DFT results

1T-hafnium(IV) telluride [P-3m1, no. 164] | rev-vdW-DF2 | density of states within about 0.4 eV of the Fermi level: 0.302 states/eV per atom
Ti3AsN [Cmcm] | hybrid DFT (HSE06) | density of states within about 0.4 eV of the Fermi level: 0.335 states/eV per atom
intermetallic Nb2Mo4IrAl [Pm, no. 6], neutral C_i center, 32-atom supercell | hybrid DFT (HSE06) | density of states within about 0.4 eV of the Fermi level: 0.654 states/eV per atom
intermetallic ZrTa2Nb3 [P4/mmm, no. 123], neutral N_i center, 24-atom supercell | DFT-PBEsol | density of states within about 0.4 eV of the Fermi level: 1.251 states/eV per atom
ordered Mg2.5Zn0.5Ga [P63/mmc, no. 194], Li_Zn center, 1-in-6 replacement | DFT-PBEsol | density of states within about 0.4 eV of the Fermi level: 0.290 states/eV per atom
Ga2Al4N5P [P3m1, no. 156] | HSE12 | density of states within about 0.4 eV of the Fermi level: 0.025 states/eV per atom
hafnium zirconium titanium nitride Hf3Zr3TiN7 [I4mm, no. 107], C_N center (site 5 of 7), doped with 7.14% carbon | mBEEF | density of states within about 0.4 eV of the Fermi level: 0.331 states/eV per atom
barium lanthanum bismuth selenide Ba15LaBi4Se8 [Pm, no. 6] | hybrid DFT (HSE06) | density of states within about 0.4 eV of the Fermi level: 0.581 states/eV per atom